DFT results

When a (10-10)-oriented surface of hexagonal LuRhSn intermetallic (P-62m, No. 189) (thickness t = 19.5 Å) is calculated with r2SCAN+SOC, the electronic density of states near the Fermi level (within about 0.2 eV) is 0.585 states/eV per atom.

We ran r2SCAN+SOC on a (001)-oriented surface of orthorhombic Ta5Ru6Pt intermetallic (Immm, No. 71) (thickness t = 12.7 Å) and found that its electronic density of states near the Fermi level (within about 0.2 eV) is 0.620 states/eV per atom.

We ran LDA on a neutral Mg-on-Sc antisite in SrMg2ScAu4 (R-3m) (32-atom cell) and found that its electronic density of states near the Fermi level (within about 0.4 eV) is 0.492 states/eV per atom.

When substitutional Ta on the Sc site (TaSc) (13-fold site) in tetragonal Sc5P4O (I4, No. 79) (5% Ta doping) is calculated with r²SCAN, the electronic density of states near the Fermi level (within about 0.4 eV) is 0.269 states/eV per atom.

We ran MS-PBEl on a (100)-oriented surface of orthorhombic BaPd2Al intermetallic (Pmmn, No. 59) (thickness t = 8.6 Å) and found that its calculated band gap Eg is 0.0 eV.

We ran LDA on BaPd3Ga4 (P4/mmm) and found that its elastic constant C33 is 133.0 GPa, its elastic constant C44 is 29.32 GPa and its ν (Hill average) is 0.404.

We ran HSE06 on a (001)-oriented surface of monoclinic Nb2W2Mo3 intermetallic (C2/m, No. 12) (thickness t = 14.1 Å) and found that its electron work function is 3.8 eV.

We ran r²SCAN on tetragonal Ti2V2Ir intermetallic (I4/mmm, No. 139) and found that its a-axis lattice constant is 3.062 Å, its lattice constant c is 15.47 Å, its crystal density is 8.921 g/cm3, its mean nearest-neighbour distance is 2.628 Å and its separation of the closest pair of atoms is 2.539 Å.

We ran r²SCAN on Cr2Al (P-3m1) and found that its a-axis lattice constant is 4.073 Å, its lattice constant c is 2.538 Å, its crystal density is 5.963 g/cm3, its mean nearest-neighbour distance is 2.460 Å and its separation of the closest pair of atoms is 2.420 Å. In experiments on Cr2Al (I4/mmm), the density is 5.633 g/cm³ (X-ray).

We ran r²SCAN on Cd substituting for Mg in MgCuIn4 (I4/mcm) (1 in 4) and found that its substitution energy E_sub is 0.3 eV.

When substitutional Fe on the Pt site (FePt) (next to 8 Co, 2 Nb and 2 Ti) in monoclinic Ti2NbCo6Pt3 intermetallic (Pm, No. 6) (1 out of 6) is calculated with PBEsol, the electronic density of states near the Fermi level (within about 0.4 eV) is 0.963 states/eV per atom, the spin polarization near the Fermi level is -7.66 %, the total spin magnetic moment of the cell is 2.994 μ_B and the largest single-site spin moment (m_max) is 1.514 μ_B.

We ran BEEF-vdW on a neutral Ge-on-Si antisite defect (GeSi) (site 2 of 5) in trigonal Ge2Si5C (P3m1, No. 156) (32-atom supercell, elemental reference states) (remark: doubtful: it includes the strain energy of another functional's geometry) and found that its formation energy E_f is 0.2 eV.

We ran HISS on a (110) film of Mg2Sc2MnS6 (about 10 Å thick (on the ordered crystal's own axes), with Se for the outermost S) and found that its calculated band gap Eg is 2.8 eV.

We ran r²SCAN on substitutional Si on the Ga site (SiGa) in hexagonal Au2Ga2Sn intermetallic (P63/mmc, No. 194) (1 out of 12) and found that its substitution energy E_sub is 0.7 eV.

When a (010)-oriented surface of monoclinic alumina (Al2O3) (C2/c, No. 15) (thickness t = 8.6 Å) is calculated with r2SCAN+D3(BJ)-ATM, the surface formation energy is 1.9 J/m². When Al2O3 (phase not stated) is measured, the mean surface energy is 0.905 J/m² (polycrystal).

We ran HSE06 on a neutral Cu-site vacancy (VCu) in rhombohedral Mo3Ir2Cu3 intermetallic (R32, No. 155) (32-atom supercell) and found that its electronic density of states near the Fermi level (within about 0.4 eV) is 0.501 states/eV per atom.

When Al5P2As3 (C2) is calculated with PET-MAD-S 1.6 (machine-learned potential), the bulk modulus K is 72 GPa.

When monoclinic Bi5SbS3Te6 (Cm, No. 8) is calculated with HSE06+D3(BJ), the average electron effective mass is 0.35 m_0.

When Hf2Zr3NbN6 (P4mm) is calculated with r²SCAN, the a-axis lattice constant is 3.204 Å and the lattice constant c is 13.63 Å.

When the orthorhombic barium calcium sulfide Ba2CaS3 (100) surface (Immm, No. 71) (thickness t = 4.3 Å) is calculated with r²SCAN, the E_vac − E_CBM is 1.4 eV.

When the (001) surface of NbSn2 (I4/mmm) (13.9 Å film) is calculated with r2SCAN+D3(BJ)-ATM, the electron work function is 4.0 eV.

When the (001) surface of MnNi2 (I41/amd) (10.8 Å film) is calculated with MACE-MPA-0 (machine-learned potential), the surface formation energy is 2.0 J/m².

When Hf3ZrO2 (Imma) is calculated with HSE06, the volume per atom is 16 Å³/atom.

When a neutral Cl-site vacancy (VCl) in tetragonal Rb2CaCl2I2 (I4/mmm, No. 139) (35-atom supercell) is calculated with r²SCAN, the total spin magnetic moment of the cell is 1 μ_B and the largest single-site spin moment (m_max) is 0.058 μ_B.

When a neutral O interstitial in Co2PtNi (P4/mmm) (32-atom cell) is calculated with HSE06, the total spin magnetic moment of the cell is 43.37 μ_B and the largest single-site spin moment (m_max) is 2.300 μ_B.

When Ga substituting for Si (4-fold site) in Sr2Cu4ZnSi3 (C222) (1 in 9) is calculated with BLYP, the electronic density of states near the Fermi level (within about 0.4 eV) is 0.408 states/eV per atom.

When a (010)-oriented surface of monoclinic La2PtSn2 intermetallic (C2/m, No. 12) (thickness t = 4.6 Å) is calculated with r2SCAN+rVV10 (remark: doubtful: it includes the strain energy of another functional's geometry), the surface formation energy is 1.2 J/m².

When monoclinic manganese cobalt oxide MnCoO4 (C2/m, No. 12) is calculated with optB86b-vdW (remark: doubtful), the electronic density of states near the Fermi level (within about 0.2 eV) is 0.459 states/eV per atom, the spin polarization near the Fermi level is 93.25 % and the largest single-site spin moment (m_max) is 2.636 μ_B.

When triclinic ordered Sn0.25Si0.75 (P1, No. 1) is calculated with PBEsol, the photon energy at which the absorption coefficient reaches 10 μm⁻¹ is 1.217 eV, the reflectance R at λ = 589 nm is 62.93 %, the RI at 589 nm is 6.322, the imaginary part of the refractive index at 589 nm is 3.822, the RI at 193 nm is 0.616 and the imaginary part of the refractive index at 193 nm is 2.520.

When the cubic magnesium rhodium antimonide MgRhSb (110) surface (F-43m, No. 216) (thickness t = 13.1 Å) is calculated with LDA (remark: doubtful: it includes the strain energy of another functional's geometry), the surface formation energy is 1.1 J/m².

When substitutional Co on the Li site (CoLi) in rhombohedral lithium magnesium hydride LiMgH3 (R-3, No. 148) (1 out of 8) is calculated with B1WC, the calculated max. energy gap near EF is 3.091 eV, the calculated HOMO-LUMO gap is 3.091 eV, the total spin magnetic moment of the cell is 2 μ_B and the largest single-site spin moment (m_max) is 1.727 μ_B.

When the (11-20) surface of In3AlN4 (R-3m) (8.0 Å film) is calculated with vdW-DF3-opt1, the electron work function is 4.7 eV.